Calculated properties

Crystal, Space group, Functional, Remark, Result
Ba3SrTe2O9, P-3m1, DFT-r2SCAN, "metallic, and in good metals electrons carry most of the heat", K/G 1.91; longitudinal speed of sound 5.36 km/s; shear-wave speed cs 2.98 km/s; mean sound velocity vm 3.31 km/s; θD 391 K; minimum lattice thermal conductivity 0.99 W/m·K
Zr3Cu2Zn, P4/mmm, DFT-r2SCAN, -, ε1 at 633 nm -1.7; imaginary part of the dielectric function at 633 nm 20